TaLi2SbO6 [R-3] was studied in PBE, where its hole effective mass (harmonic mean over directions) equals 2.041 mₑ. Within AM05, ScInAlN3 [P3m1] is found to have a hole effective mass (harmonic mean over directions) of 0.681 mₑ. Within LAK, BiCa2H [P-6m2] (at 6 GPa) is found to have a hole effective mass (harmonic mean over directions) of 0.927 mₑ. Within r²SCAN, ordered Ge0.5Si0.5O2 [P21/c] (ε_[001] = +0.75%, uniaxial) is found to have a hole effective mass (harmonic mean over directions) of 1.292 mₑ, a ΔE vs. the undeformed cell of 0.475 meV atom⁻¹ and a σ (uniaxial, tension positive) of 2.664 GPa.